Computed values

[hybrid DFT (HSE06)] V2O3F [No. 5]: calculated lowest direct bandgap = 2.06 eV
[hybrid DFT (HSE06)] Cs2AcPuS4 [No. 10]: calculated lowest direct bandgap = 2.32 eV